{"compound": "fluorinated (-111)-oriented slab of monoclinic ZrO2 with 18.0 × 10¹⁴ fluorine atoms per cm²", "system": "ligand transfer F* + SiHCl(CH3)2 → H* + SiFCl(CH3)2, which hands H to a top Zr atom (originally bonded to 5 F and 3 O), 1.33 nm² cell", "method": "r2SCAN+rVV10", "remark": "this method missed its lab check on barriers; the starting site has a lower form; the surface is metastable, as it has a lower form", "Ea from the adsorbed state [eV]": 1.07, "transition-state energy relative to the separated reactants [eV]": 0.44, "ETS − E_products(ads) [eV]": 0.29}
{"compound": "NH3-assisted hydrolysis of the Ge–Si bond in the SiGe cluster model GeH(SiH3)(OH)-SiH3 in aqueous solution", "system": "3 further explicit waters, etchant at 1 mol/L, associative path", "method": "r2SCAN-D4/SMD//B3LYP-D4", "remark": "this method missed its lab check; ωB97M-V's barriers for Ge and SiGe are far above those from measured etch rates", "maximum Gibbs energy rise from the reactants or any minimum to a later transition state at 25 °C [kJ/mol]": 119.2, "lg(k/s⁻¹) per bond from Eyring theory at 25 °C and c(etchant) = 1 mol/L": -8.1}
{"compound": "Si(100)-(2×1), with one H on each dimer atom", "system": "band of the skeletal bend at Mo bonded to three N and Si (mixed with the motion of the slab's own bonds; the lower in wavenumber of 2 such; one mode per cell) at the reacting site after the step Si-H* + Mo(NtBu)2(NMe2)2 → Si-Mo(NtBu)2(NMe2)* + HNMe2, 1.2 nm² cell", "method": "DFT (PBEsol)", "remark": "the product may have lower forms; less sure, as it couples to atoms that were held", "harmonic wavenumber [cm^-1]": 303}
{"compound": "interstitial O beneath the mixed Si/Ti-terminated (131) surface of C54 TiSi2", "system": "axes a < b < c, the most weakly bound atom of an adsorbed layer of 5.4 O atoms/nm² (4 per cell), with the others left on the surface, most stable site 2.15 to 4.3 Å deep", "method": "r2SCAN+rVV10 on rescaled rev-vdW-DF2 geometries", "remark": "the same calculation in rev-vdW-DF2 missed its lab check on pure metals", "relative energy vs. surface O [eV]": 2.71}
{"compound": "amorphous Ga-Zn oxide (Ga:Zn = 5:1)", "system": "Ga atom (bonded to 5 O; to 4 O without the defect; 1.77 Å from the defect) at an O vacancy (charge +2; the missing O was bonded to 3 Ga; nearest metals Ga at 1.8 Å, Ga at 2.0 Å, Ga at 2.4 Å, Ga at 3.2 Å and Ga at 3.2 Å)", "method": "r2SCAN meta-GGA", "remark": "not checked against measurements; a learned potential made the glass; without the cell's charged background, about 0.2 eV higher per unit of positive charge; with the core hole its sign may differ", "initial-state ΔBE(Ga 1s) vs. the Ga mean in the defect-free film [eV]": -0.07, "initial-state ΔBE(Ga 1s) vs. the same atom without the defect [eV]": 0.00}
{"compound": "α-cristobalite SiO2(101) surface with 4.9 single silanol groups/nm²", "system": "reaction Ga-O-H* + Sn(NMe2)4 → Ga-O-Sn(NMe2)3* + HNMe2 (next cycle's ligand exchange; following O-H* + GaMe3 → O-GaMe2* + CH4 and then O-GaMe2* + H2O → O-GaMe(OH)* + CH4 and then O-GaMe(OH)* + H2O → O-Ga(OH)2* + CH4; the grafted Ga is bonded to one O and one OH of the surface), 1.63 nm² cell", "method": "transition-state theory on HSE06-D3(BJ)//r2SCAN+rVV10", "remark": "r2SCAN+rVV10 missed its lab check on barriers; a barrierless path may exist; a lower path may exist; the products lie above the transition state; the starting surface has a lower form", "log10(k/s⁻¹) from the adsorbed state at 100 °C": 8.8, "log10(k/s⁻¹) from the adsorbed state at 200 °C": 9.7, "log10(k/s⁻¹) from the adsorbed state at 300 °C": 10.3, "log10(k/s⁻¹) from the adsorbed state at 400 °C": 10.7}
{"compound": "hydroxylated α-phase Al2O3(0001) at 15.3 bridging OH per nm²", "system": "reaction O-SiH3* + H2O → O-SiH2(OH)* + H2 (co-reactant's ligand exchange; following O-H* + SiH3(NiPr2) → O-SiH3* + HNiPr2; the grafted Si is bonded to one O of the surface), 1.37 nm² cell", "method": "r2SCAN+rVV10", "remark": "charges from the smooth valence density", "AIM charge of the reacting Si atom in the transition structure [e]": 2.89, "AIM charge of the reacting O atom in the transition structure [e]": -1.43}
{"compound": "a parallel bilayer of Bi2SeTe2 in AbCaB CaBcA stacking", "system": "sites lettered from the bottom, anions in capitals", "method": "optB86b-vdW", "remark": "not checked against measurements", "in-plane rigid-layer mode frequency [cm^-1]": 13.5, "interlayer breathing frequency ωLB in the rigid-layer model [cm^-1]": 18.0}
{"compound": "Si_Ti in the TiN(001)–m-HfO2(010)–TiN(001) capacitor stack with 7.5 surplus O per nm²", "system": "in the electrode's outer plane at interface 1, at a site bonded to 5 N + 1 O, 9.4×10¹³ per cm²", "method": "HSE06 hybrid DFT", "remark": "one site in one model; another form of the defect shifts it differently; only its sign was checked against measurements", "electron barrier shift (positive for an increase in effective work function) [eV]": -0.07}
{"compound": "amorphous In-Ga oxide (In:Ga = 1:2)", "system": "O atom (bonded to 1 In and 2 Ga; 3.34 Å from the defect) at an O vacancy (charge 0; the missing O was bonded to 3 Ga; nearest metals Ga at 1.6 Å, Ga at 1.7 Å, Ga at 2.3 Å, Ga at 2.9 Å and Ga at 3.1 Å)", "method": "LAK on r2SCAN geometries", "remark": "such values missed their lab check; a learned potential made the glass", "C_Q (e²qQ/h) of ¹⁷O [MHz]": 5.19}
{"compound": "bare CoSi2(111), ending in a Si-Co-Si trilayer", "system": "Cl atom (bonded to Mo, and to Si and Co of the surface) of intact adsorbed MoOCl4, coverage 0.91 per nm²", "method": "PBEsol ΔSCF on r2SCAN+rVV10 geometries", "remark": "its lab check passed, but had no case like this; partly dissociated, with a bond stretched by over 18%; at best metastable, as a reacted form is lower", "Cl 2p3/2 BE (vs. EF, one-point calibration to experiment) [eV]": 198.67}
{"compound": "Ga2O3 in non-crystalline form", "system": "one N2 molecule", "method": "transition-state theory on r2SCAN on r2SCAN+rVV10 geometries", "remark": "not checked against measurements; a learned potential made the glass; for the intact gas, which may also react with the glass; uncertain by an order of magnitude or more; a real film may be far more permeable; in some cells one of the path's saddles is unconfirmed, so the barrier may be too low, or a lower path may be missing, or the barrier is only a lower bound for its path", "5-cell median of log₁₀ permeability at 25 °C in the dilute limit, with permeability in mol·m/(m²·s·Pa)": -91.8, "5-cell median of log₁₀ permeability at 200 °C in the dilute limit, with permeability in mol·m/(m²·s·Pa)": -63.6, "5-cell median of log₁₀ permeability at 400 °C in the dilute limit, with permeability in mol·m/(m²·s·Pa)": -49.3}